DFT results

orthorhombic copper indium tin antimonide Cu₄InSn₂Sb [Pmm2] by DFT (r2SCAN) => elastic Debye temperature 250.2 K
NbTa2W8 [C2/m] by DFT-PBEsol => elastic Debye temperature 351.4 K
trigonal cadmium mercury zinc telluride CdHg₃Zn₄Te₈ [P3m1] by DFT (r2SCAN) => elastic Debye temperature 174.3 K
LaPtGaSi [Cmcm] by DFT (r2SCAN) => elastic Debye temperature 310.8 K
monoclinic Sr-Mg-Cd compound Sr₂MgCd₃ [Cm], on the lattice of Sr2MgAl3 by DFT (r2SCAN) => elastic Debye temperature 182.5 K
CoAsO4 [Pnc2] by rev-vdW-DF2 => elastic Debye temperature 766.5 K
tetragonal lanthanum vanadium selenide LaVSe₄ [I4₁/a] by DFT (r2SCAN) => elastic Debye temperature 184.2 K
rhombohedral CaINSr [R3̄m] by BEEF-vdW => elastic Debye temperature 274.2 K
monoclinic francium silver copper telluride FrAg₂CuTe₂ [C2/m], on the lattice of FrAg2CuSe2 by DFT-PBEsol => elastic Debye temperature 126.9 K
monoclinic Pr-Mn-Ir compound Pr₂MnIr₂ [C2/m] by PET-OMat-S (machine-learned potential) => elastic Debye temperature 185.9 K
monoclinic GeSi₃Sn [C2/m] by GFN1-xTB (tight binding) => elastic Debye temperature 344.9 K
monoclinic As₂NNi₂Sr₂ [C2/m] by DFT-PBEsol => elastic Debye temperature 304.4 K
orthorhombic Ta-Nb-Ni-Al compound TaNbNiAl₅ [Pmm2] by DFT-PBEsol => elastic Debye temperature 480.0 K
tetragonal titanium indium silicide Ti₂InSi [P4/mmm], on the lattice of Ti2InGa by DFT (r2SCAN) => elastic Debye temperature 352.8 K
rhombohedral Ca-Cu-Ga compound CaCu₂Ga [R3̄m] by DFT-PBEsol => elastic Debye temperature 314.9 K
MgHg3S2Se2 [Fmm2] by DFT (r2SCAN) => elastic Debye temperature 169.7 K